| Compound | Symmetry | Theory | Result |
|---|---|---|---|
| laurionite-type lead hydroxyiodide | - | HSE | calculated direct band gap 3.77 eV; calculated E_g (with SOC) 3.07 eV; calculated minimum direct band gap with spin-orbit coupling 3.19 eV |
| MgCu7Y8O20 | P1 | HSE | calculated direct band gap 3.19 eV |
| TaCsB2O6 | Pmn2_1 | HSE | calculated direct band gap 5.27 eV; calculated E_g (with SOC) 4.93 eV; calculated minimum direct band gap with spin-orbit coupling 5.22 eV |
| Mn3MgCu2O8 | P4_332 | HSE | calculated direct band gap 0.82 eV |